We ran r²SCAN on HSE06 geometries on interstitial N in α-Al2O3 [R-3c] (charge +1, spin 1, about C1 symmetry, nucleus: Al with 5 O at 1.78 to 2.00 Å and 1 N at 1.90 Å, 1.9 Å from the atom with the most spin) (remark: a lower, rearranged state exists; the ground state is unsure; the isotropic part lacks core polarization) and found that its a_iso(²⁷Al) is 22.0 MHz and its axial part b of the aluminum-27 hyperfine interaction (A∥ = A_iso + 2b) is 4.69 MHz. When C on N's site in wurtzite AlN [P63mc] (charge +2, spin 1/2, about Cs symmetry, nucleus: Al with 4 N at 1.88 to 1.91 Å, 4.96 Å from the atom with the most spin, mean of 2 alike) is calculated with HSE (remark: this charge is never the stable one; the ground state is unsure; the isotropic part lacks core polarization), the a_iso(²⁷Al) is 6.33 MHz and the axial part b of the aluminum-27 hyperfine interaction (A∥ = A_iso + 2b) is 1.21 MHz.